First-principles data

Pt3Au (Pmmm), (110) surface, 4.6 Å film by TASK (remark: doubtful) => N(E) within ~0.2 eV of E$_F$ 1.475 states/eV per atom
AgRh$_5$Se$_8$ (I$\bar{4}$m2), V$_{\mathrm{Rh}}^{0}$ defect (6-fold site), 28-atom supercell by r2SCAN+SOC => N(E) within ~0.4 eV of E$_F$ 0.522 states/eV per atom
NbV3Te8 (R-3m), sheet, 2 layers by HSE06+D3(BJ) (remark: doubtful: the cells may differ in a second way, such as a distortion that only some of them made, so their differences needn't come from the stated change) => vacuum work function 5.4 eV
MnBiNbO$_5$ (P1), Pb$_{\mathrm{Bi}}$ defect, 1 out of 4 by hybrid DFT (HSE06) => computed max. energy gap near E$_F$ 2.538 eV, computed energy gap between occupied and unoccupied states 2.538 eV, net spin magnetization integrated over the cell 1 μB, maximum local spin moment 4.375 μB
Mg$_2$Al$_2$S$_3$Te$_2$ (P$\bar{3}$m1), two-dimensional (2D) nanosheet, thickness 1 layer by rev-vdW-DF2 (remark: doubtful: it includes the strain energy of another functional's geometry) => formation energy -1.1 eV per atom
Zr$_6$C$_2$NSe$_3$ (C2/m), I$_{\mathrm{Se}}$ defect (site 1 of 2), 1 out of 9 by DFT (r2SCAN) => N(E) within ~0.4 eV of E$_F$ 0.402 states/eV per atom
SnBr2 (P-3m1), sheet, 1 layer by DFT-LDA => ionization potential 6.7 eV
Ag2HgGeS3Te (Cm) by PET-OMat-S+D3(BJ) (machine-learned potential) => cell volume per atom 24 Å³/atom
Li$_3$Ba$_3$SbBi$_2$ (P$\bar{6}$2m) by vdW-DF-cx => cell volume per atom 32 Å³/atom
ZnCd$_4$S$_3$Se$_2$ (Immm) by DFT (r2SCAN) => ρ$_{calc}$ 6.195 g cm⁻³, mean distance to the closest neighbouring atom 2.679 angstrom, cell length a 3.843 angstrom, b lattice parameter 5.517 angstrom, lattice constant c 19.45 angstrom, mean nearest-neighbour (NN) distance of cadmium for a coordination number of 6 2.771 angstrom
CaGaBSnO$_6$ (R3) by DFT (PBEsol) => average high-frequency dielectric constant 3.694, orientationally averaged refractive index in the long-wavelength limit 1.922, birefringence (n$_e$ − n$_o$) -0.170
Sn$_4$Ge$_2$S$_3$Te$_3$ (Pm), S$_{\mathrm{i}}^{0}$ defect, 24-site supercell, all Δμ = 0 relative to the elemental phases by DFT (PBEsol) => defect formation energy 0.9 eV
Na$_4$CdAs$_2$ (R$\bar{3}$m), (11$\bar{2}$0) slab, film thickness 10.2 Å by HISS => ionization potential 4.1 eV
In$_{12}$SnBi$_3$ (P4/mmm) by DFT (r2SCAN) (remark: doubtful) => N(E) within ~0.4 eV of E$_F$ 0.447 states/eV per atom
Rh$_4$InSn$_6$ (I$\bar{4}$2m), (100) slab, film thickness 10.3 Å by HISS => computed electronic band gap 0.0 eV
Na$_2$ScSbSe$_4$ (P2/m), Ge$_{\mathrm{Sb}}$ defect, 1 out of 4 by hybrid DFT (HSE06) => computed max. energy gap near E$_F$ 1.747 eV, computed energy gap between occupied and unoccupied states 0.000 eV
MgAg$_2$MnO$_4$ (P2/m), V$_{\mathrm{Ag}}^{0}$ defect (site 1 of 2), 32-atom supercell by WC => net spin magnetization integrated over the cell 11 μB, maximum local spin moment 2.753 μB
Si$_5$C$_7$ (Pm), As$_{\mathrm{Si}}$ defect (site 5 of 5), 1 out of 20 by r2SCAN+D3(BJ) => computed max. energy gap near E$_F$ 0.610 eV, computed energy gap between occupied and unoccupied states 0.000 eV
HfW$_3$N$_2$ (P4mm), Bi$_{\mathrm{W}}$ defect (site 3 of 3), 4.17% Bi substitution by DFT (PBEsol) => N(E) within ~0.4 eV of E$_F$ 0.321 states/eV per atom
Hf$_3$TaRu$_4$ (P4/mmm) by LDA (VWN) => N(E) within ~0.4 eV of E$_F$ 0.637 states/eV per atom
VSn3S4Te4 (P3m1), Sb substituting for S (site 4 of 4), 1 in 12 by PET-OMat-S (machine-learned potential) (remark: doubtful: it includes the strain energy of another functional's geometry) => ΔE$_{sub}$ 1.3 eV
SnTe$_2$ (tin ditelluride) (P6$_3$mc) by rVV10 (remark: doubtful: it relaxed to a cell whose proportions differ from the given one's by over 8%) => N(E) within ~0.4 eV of E$_F$ 0.669 states/eV per atom
La$_3$YRu$_4$Pb$_4$Si$_4$ (Cm) by hybrid DFT (HSE06) => cell volume per atom 22 Å³/atom
ZnBi$_2$F$_{12}$ (P$\bar{1}$), two-dimensional (2D) nanosheet, thickness 1 layer by rVV10 => electron affinity (EA) 8.4 eV